crystal, system, theory, "EB(Ru 3d5/2) (EF = 0, calibrated to one experimental line) [eV]", Ru 3d5/2 binding energy shift relative to the substrate peak [eV]
"Ru(0001), with a quarter layer of O in hcp hollows (2×2)", "surface Ru atom (bonded to O and 9 Ru, and to C of the adsorbate; 1.1 Å below the adsorbate-free surface's top heavy atom; one of 2 alike) beside intact adsorbed C2H2, coverage 0.99 per nm²", PBEsol ΔSCF on r²SCAN+rVV10 geometries, 280.10, 0.11